Calculated properties

* Hf replacing In near the interface of an amorphous HfO2 layer on amorphous In2O3, 3.0 Å deep in a-In2O3, measured from interface 1: DFT-r2SCAN (remark: one site in one model; shallow levels aren't counted; includes a wider rearrangement of the stack) stable charge with the Fermi level at the VBM of amorphous In2O3 3 e, stable charge with the Fermi level at the CBM of amorphous In2O3 1 e
* a-In-Zn-O (cation ratio In:Zn = 1:3), Zn atom (neighbours O at 2.04, 2.06, 2.06, 2.15 and 2.17 Å; nearest metal Zn at 2.66 Å), undefected host, quenched structure no. 3: DFT-r2SCAN (remark: not checked against measurements; a learned potential made the glass) initial-state Zn 1s binding-energy shift (relative to its element's mean in the defect-free film) 0.20 eV
* Pt(111) (clean surface), reaction BuSH → SBu* + H* (by S-H scission; BuSH = butanethiol), 1.07 nm² surface unit cell, gas-phase pressure of 10 Pa: transition-state theory on rev-vdW-DF2//r²SCAN+rVV10 (remark: this method missed its lab check on sticking probabilities; its electronic state is in doubt) log10 of the net rate per site in s⁻¹, ignoring competing reactions (150 °C) 4.4, log10 of the net rate per site in s⁻¹, ignoring competing reactions (250 °C) 4.4, log10 of the net rate per site in s⁻¹, ignoring competing reactions (350 °C) 4.3, log10 of the net rate per site in s⁻¹, ignoring competing reactions (450 °C) 4.3
* beryllium-substituted bulk Al0.75Sc0.25N in the graphite-like hexagonal phase (sheets held planar, 12.5% of cations substituted, compensated by removing 4.17% of the nitrogen), zero pressure, one Al30Sc12Be6N46 SQS: r²SCAN+rVV10 volume per cation site 20.75 Å³, c/a ratio 1.251
* Cu(111) (clean surface), reaction C5HF6O2* + H2 → Hhfac + H* at a full inhibitor layer of hexafluoroacetylacetone (enol) (bound by Hhfac → C5HO2F6* + ½ H2; 2.7 per nm²), surface cell area 1.48 nm²: r²SCAN+rVV10 H-O distance at the transition state (a bond that the reaction forms) 1.23 Å, H-H distance at the transition state (a bond that the reaction breaks) 1.02 Å, O-Cu distance at the transition state (a bond that the reaction breaks, shortest of 4) 2.16 Å, O-Cu distance at the transition state (a bond that the reaction breaks, longest of 4) 3.04 Å, lower bound on the transition state's imaginary frequency 1068 cm-1, zero-point correction to the transition-state energy (relative to the separated reactants) 0.07 eV
* an O vacancy near the interface of amorphous HfO2 on amorphous InGa3Zn2O8, 6.3 Å into the amorphous InGa3Zn2O8 from interface 2, at a site bonded to 3 Ga + 1 Zn: DFT-r2SCAN (remark: one site in one model; a nearby site is lower; a lower state of another sort isn't counted; a lower structure may be missing; the same calculation in HSE06 missed its lab check) effective correlation energy U (charge +1) -0.98 eV
* Ru(0001) (clean surface), HfI4 adsorbed, 1.01 nm² surface unit cell, gas-phase pressure of 10 Pa: transition-state theory on rev-vdW-DF2//r²SCAN+rVV10 (remark: this method missed its lab check on desorption) log10 of the equilibrium fractional coverage by the intact molecule, ignoring reactions (250 °C) 0.0
* Heusler YAu2In: r²SCAN + Boltzmann transport with electron-phonon scattering (remark: this method missed its lab check; the phonons aren't converged) phonon-limited resistivity at 295 K 21.2 μΩ cm, electron mean free path at 295 K, as ρλ over the phonon-limited resistivity 5.48 nm
* amorphous SiO2 with 4.1 Si-CH3 per nm², O atom (in C3H6O2; bonded to C, and to Si of the surface) of reacted EtCOOH (turned into C4H9O2 (with CH3 from the slab, on Si)), coverage 0.69 per nm²: HSE06 ΔSCF on r²SCAN+rVV10 geometries (remark: not checked against measurements; one small patch, and a learned potential made the glass; other products may be lower) core-level O 1s binding-energy shift (relative to O bonded to C in gaseous EtCOOH) -1.06 eV
* amorphous SiCN:H dielectric whose H atomic fraction is 39% (represented by Si36N22C28H54), reaction Si-CH3 + CH3OH → Si-OCH3 + CH4 of one molecule with one Si-CH3 bond, pre-reaction complex at one 1.87 Å Si–C bond chosen for a low-energy transition state, attacked Si bonded to 2 N and 2 C, leaving C bonded to 3 H and 1 Si at 109°, 110° and 114° to that bond: r²SCAN+rVV10 (remark: the glass is a bond-switching model) Bader charge of the attacked Si 2.91 e, Bader charge of the leaving C -0.73 e, Bader charge of the molecule's O -1.22 e, Bader charge of the transferred H 0.62 e
* corundum (Al2O3), Ge(Al), q = +1, defect density 1×10²⁰ cm⁻³, RTA at 300 K, without phonon-carrier scattering: HSE06 (partly with r²SCAN force constants) + T-matrix and Boltzmann transport (remark: the same calculation in r2SCAN missed its lab check on dopants that give free carriers; the defect's scattering is probably a little low) phonon frequency (below which 50% of the heat is carried) 4.5 THz, phonon mean free path (below which 50% of the heat is carried) 50 nm
* the gas-phase reaction SnCl3(NMe2) → SnCl2(NMe2) + Cl: r²SCAN-D4//PBE0-D3(BJ) bond dissociation enthalpy at 298 K 307.8 kJ/mol